DFT results

Within r²SCAN+rVV10, a free-standing (110) film of 8 cation layers cut from monoclinic (P21/c) ZrO2 (with 1 × (O replaced by 2 F) on each face per 39 Å² cell) (remark: the same calculation in HSE06 missed its lab check; the k-mesh can miss a band edge) is found to have an ionisation energy (from the bulk band edge, mean of both faces) of 8.32 eV.

a Pca2_1 HfO<sub>2</sub> (100) slab in vacuum (4 cation layers) (polar axis c, with 2 H2O taken up on each face per 25 Å² cell) was studied in r²SCAN+rVV10 (remark: not checked against measurements; sensitive to the arrangement of H; the k-mesh can miss a band edge), where its ionisation energy (mean of both faces) equals 6.00 eV, its electron affinity (mean of both faces) equals 0.92 eV and its theoretical band gap (counting any surface states) equals 5.1 eV.

a Pca2_1 Hf<sub>0.5</sub>Zr<sub>0.5</sub>O<sub>2</sub> (011) slab in vacuum (8 cation layers) (polar axis c, Hf and Zr in alternate planes, with 1 × (3 O replaced by 2 N) on each face per 37 Å² cell) was studied in one-shot HSE06 on r²SCAN+rVV10 orbitals and geometries (remark: not checked against measurements; the k-mesh can miss a band edge), where its ionisation energy (polarization's positive face) equals 5.46 eV, its ionisation energy (polarization's negative face) equals 6.04 eV, its electron affinity (polarization's positive face) equals 1.91 eV, its electron affinity (polarization's negative face) equals 2.49 eV and its theoretical band gap (counting any surface states) equals 3.5 eV.

Within one-shot HSE06 on r²SCAN+rVV10 orbitals and geometries, a free-standing (11-20) film of 16 cation layers cut from wurtzite (P63mc) GaN (bare) (remark: this method missed its lab check; the k-mesh can miss a band edge) is found to have an ionisation energy (from the bulk band edge, mean of both faces) of 6.64 eV.

a free-standing (001) film of 10 cation layers cut from anatase (I41/amd) TiO2 (bare) was studied in r²SCAN+rVV10 (remark: not checked against measurements; the k-mesh can miss a band edge), where its ionisation energy (mean of both faces) equals 6.79 eV, its electron affinity (mean of both faces) equals 4.66 eV and its theoretical band gap (counting any surface states) equals 2.1 eV.

a free-standing rutile (P42/mnm) GeO<sub>2</sub>(100) slab with 5 cation layers (bare) was studied in r²SCAN+rVV10 (remark: not checked against measurements; the k-mesh can miss a band edge), where its ionisation energy (mean of both faces) equals 8.80 eV, its electron affinity (mean of both faces) equals 5.95 eV and its theoretical band gap (counting any surface states) equals 2.8 eV.

Within HSE06 on r²SCAN+rVV10 geometries, a free-standing (10-10) film of 4 cation layers cut from hexagonal (P-3m1) La2O3 (indexed on a 3.9 × 3.9 × 6.1 Å cell, bare) (remark: not checked against measurements; it may have no barrier to the lower form; only metastable; the k-mesh can miss a band edge) is found to have an ionisation energy (face with the higher vacuum level) of 5.58 eV, an ionisation energy (face with the lower vacuum level) of 5.55 eV, an electron affinity (face with the higher vacuum level) of 1.47 eV, an electron affinity (face with the lower vacuum level) of 1.44 eV and a theoretical band gap (counting any surface states) of 4.1 eV.

a free-standing (110) film of 8 cation layers cut from cubic (fluorite, Fm-3m) CeO2 (with 1 × (O replaced by 2 F) on each face per 42 Å² cell) was studied in r²SCAN+rVV10 (remark: not checked against measurements; the k-mesh can miss a band edge), where its ionisation energy (mean of both faces) equals 7.71 eV, its electron affinity (mean of both faces) equals 5.64 eV and its theoretical band gap (counting any surface states) equals 2.1 eV.

a free-standing (100) film of 4 cation layers cut from body-centred tetragonal (P42/mnm) AlN (indexed on a 5.3 × 5.3 × 3.1 Å cell, bare) was studied in HSE06 on r²SCAN+rVV10 geometries (remark: this method missed its lab check; the k-mesh can miss a band edge), where its ionisation energy (from the bulk band edge, mean of both faces) equals 6.62 eV.

a free-standing rutile (P42/mnm) SnO<sub>2</sub>(101) slab with 6 cation layers (with 1 × (O replaced by 2 Cl) on each face per 27 Å² cell) was studied in r²SCAN+rVV10 (remark: the same calculation in HSE06 missed its lab check; the k-mesh can miss a band edge), where its ionisation energy (from the bulk band edge, mean of both faces) equals 8.46 eV.

a free-standing (11-20) film of 6 cation layers cut from α (corundum, R-3c) Ga2O3 (indexed on a 5.0 × 5.0 × 13.4 Å cell, bare) was studied in one-shot HSE06 on r²SCAN+rVV10 orbitals and geometries (remark: this method missed its lab check; the k-mesh can miss a band edge), where its ionisation energy (from the bulk band edge, mean of both faces) equals 9.13 eV.

a free-standing (-111) slab of monoclinic (P21/c) HfO<sub>2</sub> with 6 cation layers (bare, doped with 1 Ce for Hf per 44 Å² cell, dopants in the second cation layer) was studied in one-shot HSE06 on r²SCAN+rVV10 orbitals and geometries (remark: not checked against measurements; the k-mesh can miss a band edge), where its ionisation energy (face near the dopants) equals 7.59 eV, its ionisation energy (far face) equals 7.60 eV, its electron affinity (face near the dopants) equals 3.08 eV, its electron affinity (far face) equals 3.09 eV and its theoretical band gap (counting any surface states) equals 4.5 eV.

Within one-shot HSE06 on r²SCAN+rVV10 orbitals and geometries, a free-standing (-111) slab of monoclinic (P21/c) HfO<sub>2</sub> with 6 cation layers (bare, doped with 1 Be for Hf and 1 O vacancy per 44 Å² cell, dopants in the second cation layer) (remark: not checked against measurements; the k-mesh can miss a band edge) is found to have an ionisation energy (face near the dopants) of 7.58 eV, an ionisation energy (far face) of 7.59 eV, an electron affinity (face near the dopants) of 2.36 eV, an electron affinity (far face) of 2.38 eV and a theoretical band gap (counting any surface states) of 5.2 eV.

Within r²SCAN+rVV10, an unsupported monoclinic θ-Al<sub>2</sub>O<sub>3</sub>(001) film (C2/m, 6 cation layers) (indexed on a 11.8 × 2.9 × 5.6 Å cell, 2×1 cell, with 5 H2O taken up on each face per 34 Å² cell) (remark: not checked against measurements; some molecules are loosely bound and turn easily; sensitive to the arrangement of H; the k-mesh can miss a band edge) is found to have an ionisation energy (mean of both faces) of 6.43 eV, an electron affinity (mean of both faces) of 0.94 eV and a theoretical band gap (counting any surface states) of 5.5 eV.

Within one-shot HSE06 on r²SCAN+rVV10 orbitals and geometries, a free-standing (-111) film of 6 cation layers cut from monoclinic (P21/c) HfO2 (bare, doped with 2 Al for Hf and 1 O vacancy per 44 Å² cell, dopants in the second cation layer) (remark: not checked against measurements; the k-mesh can miss a band edge) is found to have an ionisation energy (face near the dopants) of 7.32 eV, an ionisation energy (far face) of 7.59 eV, an electron affinity (face near the dopants) of 1.79 eV, an electron affinity (far face) of 2.06 eV and a theoretical band gap (counting any surface states) of 5.5 eV.

a free-standing (101) slab of tetragonal (P42/nmc) HfO<sub>2</sub> with 6 cation layers (indexed on a 3.6 × 3.6 × 5.2 Å cell, bare, doped with 2 Sc for Hf and 1 O vacancy per 45 Å² cell, dopants in the middle layers) was studied in one-shot HSE06 on r²SCAN+rVV10 orbitals and geometries (remark: not checked against measurements; includes the doped film's leaving its phase; the k-mesh can miss a band edge), where its ionisation energy (face with the higher vacuum level) equals 7.47 eV, its ionisation energy (face with the lower vacuum level) equals 7.25 eV, its electron affinity (face with the higher vacuum level) equals 1.96 eV, its electron affinity (face with the lower vacuum level) equals 1.74 eV and its theoretical band gap (counting any surface states) equals 5.5 eV.